First-principles data

With rev-vdW-DF2, we obtain for the reaction SiHOH* → OH* + SiH* on Mo(321) (remark: not checked against measurements) a ΔE_rxn (species adsorbed separately) of -0.78 eV.
Calculations on Ti at the In position in cubic In2O3 (C2-symmetric In site, charge +1, no free-carrier scattering, 1e20 defects/cm³) with r²SCAN + T-matrix and Boltzmann transport (remark: this method missed its lab check on dopants that give free carriers; the defect's scattering is probably a little low) yield an average rate of phonon scattering by defects at 0.5 THz of 0.013 ns⁻¹, an average rate of phonon scattering by defects at 1 THz of 0.21 ns⁻¹, an average rate of phonon scattering by defects at 1.5 THz of 1.1 ns⁻¹, an average rate of phonon scattering by defects at 2 THz of 3.7 ns⁻¹, an average rate of phonon scattering by defects at 3 THz of 23 ns⁻¹ and an average rate of phonon scattering by defects at 4 THz of 42 ns⁻¹.
With TASK, we obtain for a vacant O site with 2 N occupying 2 adjacent O sites, near the amorphous HfO2/amorphous InGaZn4O7 interface (0.6 Å into the amorphous InGaZn4O7 from interface 1) (remark: one site in one model; a metastable level in HSE06; the glass itself may hold the carrier; includes a wider rearrangement of the stack; the same calculation in HSE06 missed its lab check) a defect level (+1/0) above E_V of a-InGaZn4O7 of 0.64 eV.
With r²SCAN-D4//ωB97X-D3(BJ), we obtain for the gas-phase dissociative electron attachment e⁻ + HNiPr2 → (CH3)2CHNHC(CH3)2⁻ + H (parent molecule: diisopropylamine) (remark: not checked against measurements) an E_th (thermochemical, 0 K) of 3.77 eV.
With PBEsol on rescaled r²SCAN geometries (VASP), we obtain for interstitial platinum at a coherent (111) twin boundary in Ge in Fd-3m (charge 0, relative to its lowest site in the bulk) (remark: not checked against measurements) a site energy at 1.6 Å from the fault center with 6 Ge neighbors of -0.141 eV.
Calculations on Pd5B2 in C2/c (r2SCAN structure, axes b < c < a) with PBEsol + Boltzmann transport with a constant relaxation time (remark: the same calculation in r2SCAN missed its lab check on Hall coefficients for a constant mean free path; a component's sign depends on the scattering that is assumed) yield a low-field ordinary Hall constant at 295 K, averaged over field directions (positive if hole-like) of 1.31 ×10⁻¹⁰ m³/C.
Calculations on the NH2* adlayer on ε-TaN(10-11) (N termination) (1.12 nm² cell) with rev-vdW-DF2 (remark: the surface itself rearranges) yield a φ (coverage 11.6 nm⁻²) of 3.06 eV and a mean Bader partial charge summed over each adsorbate, at 11.6 adsorbates per square nanometer of -0.53 e.
Calculations on the gas-phase ion-pair dissociation e⁻ + IrOBr2 → IrBr2⁺ + O⁻ + e⁻ with PBE0-D3(BJ)//ωB97X-D3(BJ) (remark: not checked against measurements; a ground state's spin is unsure) yield an E_th (thermochemical, 0 K) of 12.35 eV.
Calculations on one H2O molecule in hydrogenated amorphous silicon carbide (SiC:H) with 42% H (modelled as Si40C44H60) with transition-state theory on r²SCAN on r²SCAN+rVV10 geometries (remark: not checked against measurements; the glass is a bond-switching model; may hold only below about 10^5 Pa; uncertain by an order of magnitude or more; a real film may be far more permeable; in some cells a lower path may be missing, or what the saddle joins is unconfirmed, or the barrier is only a lower bound for its path) yield a log10 P (P in mol m⁻¹ s⁻¹ Pa⁻¹, dilute gas, 25 °C, median of 5 cells) of -36.8.
With ωB97X-D3(BJ), we obtain for the homogeneous gas-phase protolytic reaction between MoCl5 and HCOOH producing Mo(HCOO)Cl4 and HCl a d(H–Cl) of the new bond in the second product of 1.28 Å and a MBO of the newly formed H–Cl bond in product 2 of 0.99.
With transition-state theory on r²SCAN-D4//PBE0-D3(BJ), we obtain for the gas-phase reaction Ge(OMe)4 + H2O → Ge(OH)(OMe)3 + MeOH (remark: not checked against measurements; the barrier from the reactants' complex may be much higher) a log10 of the effective first-order rate constant in s⁻¹ for 100 Pa of coreactant at 200 °C of -2.4, a log10 of the effective first-order rate constant in s⁻¹ for 100 Pa of coreactant at 300 °C of -1.6 and a log10 of the effective first-order rate constant in s⁻¹ for 100 Pa of coreactant at 400 °C of -1.0.
Calculations on H3O⁺-assisted cleavage of the Si–O bond by HF in water for the Si(OSiH3)3-OH cluster model of SiO2 (3 further explicit waters, etchant at 1 mol/L, its parts already together, associative path) with r²SCAN-D4/SMD//B3LYP-D4 (remark: this method missed its lab check; the change with temperature is unreliable) yield a log10(k_Eyring/s⁻¹) per bond at 80 °C with 1 mol/L pre-associated etchant of 1.1.
With harmonic transition-state theory on optB88-vdW//rev-vdW-DF2, we obtain for hydrogen transfer from CH2CCHC(CH2)OH* to the Sc/Si-terminated ScSi(010) surface (c < a < b axis convention) to give CH2CCHC(CH2)O* and H* (remark: the same calculation in rev-vdW-DF2 missed its lab check on barriers) a decadic logarithm of the forward rate coefficient in s⁻¹ at 200 °C of 9.6, a decadic logarithm of the forward rate coefficient in s⁻¹ at 300 °C of 10.2, a decadic logarithm of the forward rate coefficient in s⁻¹ at 400 °C of 10.6, a log10 of the reverse rate coefficient in s⁻¹ per surface site at 300 °C, for unit coverages of the reacting species of -1.6 and a common logarithm of the reaction probability per molecule striking the surface from the gas at 300 °C of 0.0.
Calculations on Ru in P63/mmc (in shear on (11-22) along [11-2-3], other stresses relaxed) with r2SCAN yield a stored elastic energy under 1.4% shear deformation of 1.8 meV/atom, a stored elastic energy under 3.5% shear deformation of 11.2 meV/atom, a stored elastic energy under 7% shear deformation of 43.7 meV/atom, a stored elastic energy under 10.5% shear deformation of 94.3 meV/atom, a stored elastic energy under 14% shear deformation of 157.7 meV/atom and a stored elastic energy under 17.5% shear deformation of 226.6 meV/atom.
Calculations on a missing C atom in 4H-SiC in P63mc (on the quasi-cubic site of C, net spin 0 μB at charge 0 and 1 μB at charge -1) with DD-r²SCAN (remark: a lower electronic state was found; one charge is never the lowest (negative U); such values missed their lab check) yield a vertical photoluminescence energy for electron capture at charge 0 of 0.10 eV, a vertical photoionization energy for electron emission from charge state -1 of 1.44 eV, an E_em for hole capture at q = -1 (vertical, if radiative) of 2.06 eV and a vertical photoionisation energy for hole release from charge state 0 of 3.40 eV.
With rev-vdW-DF2//r²SCAN+rVV10, we obtain for initially bare Al(111), after adsorbing 7.3 S per nm² (0.83 nm² cell) (remark: a rebuilt layer, which a real surface needn't reach; r2SCAN+rVV10 missed its lab check on level shifts) a work function of 5.00 eV and a work function change relative to the unmodified surface of 0.76 eV.
Calculations on the reaction [C4H7O]* + Mo(CO)6 → [C4H7O]Mo(CO)5* + CO at a full inhibitor layer of butanal (bound by butanal → C4H7O* + ½ H2; 4.0 per nm²) on bare (110) face of tungsten (1.48 nm² cell) with optB88-vdW//r²SCAN+rVV10 (remark: not checked against measurements; the separated products may be too high) yield an overall energy change of reaction from isolated reactants to isolated products of 1.32 eV.
With CCSD(T)//ωB97X-D3(BJ), we obtain for the gas-phase ion-pair formation e⁻ + BH2(SiMe3) → BH(SiMe3)⁺ + H⁻ + e⁻ (remark: not checked against measurements) an E_th (thermochemical, 0 K) of 10.42 eV.
Calculations on ethylenediamine-assisted hydrolysis of the Si–N bond in the silicon nitride cluster model Si(OH)3-NHSiH3 in aqueous solution (3 further explicit waters, etchant at 1 mol/L, an alternative to the lowest path found, associative path) with ωB97M-V/C-PCM//B3LYP-D4 (remark: this method missed its lab check; ωB97M-V's Si-N barriers are far below those from measured etch rates) yield a Gibbs free energy of activation ΔG‡ at 25 °C for the greatest climb from the reactants or any previously reached minimum of 73.1 kJ/mol.
With PBE0-D3(BJ)//ωB97X-D3(BJ), we obtain for the gas-phase electron-impact dissociative ionization CuBr + e⁻ → Br⁺ + Cu + 2e⁻ (remark: not checked against measurements; includes a large, rough spin-orbit shift) an E_th (thermochemical, 0 K) of 14.95 eV.
With transition-state theory on r²SCAN-D4//PBE0-D3(BJ), we obtain for the gas-phase reaction InCp + HF → InF + CpH (remark: not checked against measurements; the saddle lies below the separated products; the barrier from the reactants' complex may be much higher) a log10 of the effective first-order rate constant in s⁻¹ for 100 Pa of coreactant at 200 °C of 3.2, a log10 of the effective first-order rate constant in s⁻¹ for 100 Pa of coreactant at 300 °C of 3.3 and a log10 of the effective first-order rate constant in s⁻¹ for 100 Pa of coreactant at 400 °C of 3.3.
Calculations on the dissociative (e,2e) reaction of gas-phase MoF6 leading to neutral MoF5 and the F⁺ ion with B2GP-PLYP-D3(BJ)//ωB97X-D3(BJ) (remark: not checked against measurements) yield an E_th (thermochemical, 0 K) of 21.13 eV.
Calculations on an In atom (neighbours O at 2.14, 2.19, 2.19, 2.19, 2.21 and 2.22 Å; nearest metal Zn at 3.28 Å; 3.43 Å from the defect) at interstitial H (charge 0; as H on metal; nearest metals Zn at 1.8 Å, In at 2.0 Å, Zn at 3.1 Å, In at 3.1 Å and Zn at 3.1 Å) in amorphous phase of In-Ga-Zn-O with 4:2:3 cation stoichiometry with LAK on r²SCAN geometries (remark: a learned potential made the glass; the structure isn't a minimum in HSE06; this form is never the stable one in HSE06) yield an integrated s spin density within the atom's PAW sphere of -0.002 electrons, a spin-up minus spin-down p occupancy of the atom's PAW sphere of -0.002 electrons and a net spin of d character in the atom's projector augmented-wave sphere of 0.000 electrons.
Calculations on H2 adsorbed on amorphous Al2O3 (7.2 OH per nm²) with Ru(EtCp)2 chemisorbed at a surface O-H site as O-Ru(EtCp)* after loss of one ethylcyclopentadiene molecule (1.11 nm² cell, gas at 10 Pa) with transition-state theory on rev-vdW-DF2//r²SCAN+rVV10 (remark: not checked against measurements; one patch of a glass that a learned potential made; the adsorbed molecule has a nearly broken bond; the slab has a lower form) yield a log10 θ_eq of the intact molecule at 250 °C, neglecting reactions of -10.0.